α-Al₂O₃, Ru interstitial, charge +3, spin 1/2, about C1 symmetry, nucleus: Ru with 6 O at 1.93 to 2.07 Å and 1 Al at 2.26 Å, part of the defect and with the most spin
functional: HSE06
remark: transition-metal guests' couplings missed their lab check; the orbital term is left out, and may be large
¹⁰¹Ru isotropic hyperfine constant: 78.6 MHz
b(¹⁰¹Ru) [A∥ = a + 2b]: 32.7 MHz

tetragonal SrTiO3 (I4/mcm), Ru on Ti's site, charge 0, spin 1, about C1 symmetry, nucleus: Ru with 6 O at 1.90 to 2.01 Å, part of the defect and with the most spin
functional: r2SCAN on HSE06 geometries
remark: transition-metal guests' couplings missed their lab check; some of the distortion may be the host's own; the orbital term is left out, and may be large
¹⁰¹Ru isotropic hyperfine constant: 72.0 MHz
b(¹⁰¹Ru) [A∥ = a + 2b]: -15.2 MHz